We ran RPBE//rev-vdW-DF2 on adsorbed HI on Ru(0001) bearing 0.6 preadsorbed 4-isopropyltoluene (p-cymene) molecules per nm² (1.59 nm² cell, cymene: p-cymene) (remark: the same calculation in rev-vdW-DF2 missed its lab check on clean surfaces; an adsorbed state may be short-lived) and found that its adsorption energy (negative if bound) is -0.09 eV. When MoF6 adsorbed on F-precovered Mo(321) with 10.8 F atoms per nm² (surface cell area 1.11 nm²) is calculated with rev-vdW-DF2 (remark: this method missed its lab check on clean surfaces; it may split as it lands), the adsorption energy (negative if bound) is -0.78 eV.